Calculated properties

The band of the Si-O stretch of OH bonded to Hf and Si (one mode per cell) at the reacting site after the step O-HfCl3* + HCOOH → O-HfCl2(O2CH)* + HCl (earlier: HfCl4 binds at O-H and loses Cl as HCl) on (101)-oriented alpha-cristobalite SiO2 with 4.9 Q3 Si-OH surface sites per nm² (A_cell = 1.6 nm²) was studied in DFT (PBEsol) (remark: another conformer than in r2SCAN+rVV10; the product may have lower forms), where its mean length of the stretching bonds equals 1.688 Å.
the reaction TiCpCl3* + H* → TiCl3* + CpH* on Si-terminated C54-TiSi2(111) precovered with 13.9 H per nm² (lateral cell area: 1.36 nm²) was studied in harmonic transition-state theory on optB88-vdW//rev-vdW-DF2 (remark: the same calculation in rev-vdW-DF2 missed its lab check on clean surfaces' barriers; the surface itself rearranges; the barrier may be too high, as the path starts above the reactants' lowest state; the layer rearranges into a higher form than its reference, and a lower one may exist; may include a further rebuilding of the surface; only an estimate, as no saddle converged; may be too fast, as any rise to the separated fragments isn't counted; further bonds break past the saddle), where its log10 of the forward rate constant in s⁻¹ (200 °C, per site at unit coverages) equals -32.1, its log10 of the forward rate constant in s⁻¹ (300 °C, per site at unit coverages) equals -24.3 and its log10 of the forward rate constant in s⁻¹ (400 °C, per site at unit coverages) equals -18.7.
Within optB86b-vdW on r²SCAN geometries, the point defect Pd_C in trigonal CW2 in P-31m (most favorable crystallographically distinct site) (remark: not checked against measurements) is found to have a solution energy (against bulk Pd and diamond) of 4.81 eV.
(111) cleavage through a layer of substitutional Mo on Rh sites in cubic Rh in Fm-3m (Γ_Mo = 4.0 nm⁻² (1 per 4 primitive 2D cells), cell charge q = 0, cleaved between atomic planes spaced by 2.19 Å) was studied in PBEsol on rescaled r²SCAN geometries (remark: not checked against measurements; may be of another magnetic state), where its relaxed work of separation (both faces together) equals 5.17 J/m².
Within binary-encounter-Bethe (BEB) theory on G0W0 levels//ωB97X-D3(BJ), gaseous SbOF2 (name: difluorooxoantimony) (remark: not checked against measurements) is found to have a total electron-impact ionization cross section at 100 eV of 7.39 Å², a total electron-impact ionization cross section at 200 eV of 6.44 Å², a total electron-impact ionization cross section at 500 eV of 4.09 Å² and a total electron-impact ionization cross section at 1000 eV of 2.56 Å².
Within rev-vdW-DF2, an ordered monolayer of the carboxylic acid C7H5F9O2 (R-COOH → RCOO* + H*, R = 1H,1H,2H,2H-perfluorohexyl, H* on a surface anion) on pristine GaN(10-10) (molecular coverage 3.04 nm⁻², 1 per periodic cell) is found to have a number of gauche bonds in the tails of 0 per cell, a mean number of bonds to the surface of 2 per molecule and a mean bond length from the molecule's O to the surface's Ga of 1.99 Å.
A C atom (bonded to H and 2 C, and to Mo of the surface; one of 2 alike) of intact adsorbed CpH on pristine molybdenum (110) substrate (adsorbed at a surface density of 0.89 × 10¹⁴ per cm²) was studied in RPBE ΔSCF on r²SCAN+rVV10 geometries (remark: not checked against measurements), where its core-level C 1s binding-energy shift (relative to C bonded to H and 2 C in gaseous CpH, C-C 1.35 to 1.46 Å, after adding the adsorbate-free surface's work function) equals -1.37 eV.
The etch step HCl(g) → Cl (on 3 Au) + H (on 1 Au) (HCl breaking its H-Cl bond) on bare gold (111) facet (A = 1.16 nm² per surface cell) was studied in RPBE//r²SCAN+rVV10 (remark: not checked against measurements), where its activation barrier (from the adsorbed state) equals 0.87 eV, its transition-state energy (relative to the separated reactants) equals 0.99 eV, its reverse barrier equals 0.17 eV and its overall barrier (largest rise from any state to a later one) equals 0.99 eV.
Within HSE06-D3(BJ)//r²SCAN+rVV10, the etch step (*Si)2(*SiH)SiH + I(g) → (*Si)2(*SiH)Si• + HI(g) (I• taking H) on Si(100)-(2×1), with one H on each dimer atom (1.18 nm² cell) (remark: not checked against measurements; its electronic state is in doubt; the gas has taken charge in one state, which semilocal DFT tends to put too low; without the halogen atom's spin-orbit coupling) is found to have an adsorption energy before reaction (negative if bound) of -0.51 eV.
Within DD-PBE0 on HSE06 geometries, the C_O-Mg_Hf complex in monoclinic HfO2 in P21/c (charge 0, spin 1, on the O site with 3 Hf at a mean 2.08 Å, about C1 symmetry, nucleus: Mg with 6 O at 1.99 to 2.31 Å and 1 C at 2.36 Å, part of the defect, 2.36 Å from the atom with the most spin) (remark: the ground state is unsure) is found to have a net spin on the atom (in its Voronoi cell) of 0.025 electrons.
Interstitial Al in alpha-Al2O3 in R-3c (net spin 1 μB at charge 0 and 0 μB at charge -1, in a metastable form at charge 0) was studied in HSE06 hybrid DFT, where its transition level above valence band (0/-1) equals 7.04 eV and its transition level below conduction band (0/-1) equals 1.07 eV.
An O atom (bonded to 1 In and 3 Zn at 1.92 to 2.13 Å) in amorphous 2:1:3 indium-gallium-zinc oxide (quenched sample no. 3, free of defects) was studied in r2SCAN meta-GGA (remark: such values missed their lab check; a learned potential made the glass), where its quadrupole coupling C_Q of ¹⁷O equals -1.65 MHz and its field-gradient asymmetry η equals 0.82.